DFT results

compound, space group, system, theory, result
face-centered cubic ruthenium metal, -, -, AM05, density of states N(E) averaged over approximately EF ± 0.2 eV 1.010 states/eV per atom; average Fermi velocity 7.135 10⁵ m/s
CaHgGeSb2, P-6m2, -, GGA-PBEsol, density of states N(E) averaged over approximately EF ± 0.2 eV 0.561 states/eV per atom
tetragonal TaZrCN, "P4/mmm, no. 123", "+1.6% strain along [001], no Poisson relaxation", GGA-PBEsol, density of states N(E) averaged over approximately EF ± 0.2 eV 0.333 states/eV per atom; average Fermi velocity 8.591 10⁵ m/s; E_strain 4.975 meV atom⁻¹; uniaxial normal stress (compression negative) 9.087 GPa
orthorhombic AlMo2W, "Ama2, no. 40", uniaxially strained by -2.4% along [001], LDA, density of states N(E) averaged over approximately EF ± 0.2 eV 0.437 states/eV per atom
rhombohedral Cu4Pt, "R-3m, no. 166", -, r²SCAN, density of states N(E) averaged over approximately EF ± 0.2 eV 0.322 states/eV per atom
CuCdZn2O4, Pm, -, optB88-vdW, density of states N(E) averaged over approximately EF ± 0.2 eV 0.227 states/eV per atom; degree of spin polarisation around EF -91.07 %; highest spin magnetic moment among all atomic sites 0.556 μ_B
FeNiS4, P2/m, +1% uniaxial strain along [100], LDA, density of states N(E) averaged over approximately EF ± 0.2 eV 0.550 states/eV per atom; E_strain 0.816 meV atom⁻¹; uniaxial normal stress (compression negative) 2.077 GPa
trigonal VWSe3Te, "P3m1, no. 156", -, SCAN, density of states N(E) averaged over approximately EF ± 0.2 eV 0.184 states/eV per atom; degree of spin polarisation around EF 27.16 %; highest spin magnetic moment among all atomic sites 1.225 μ_B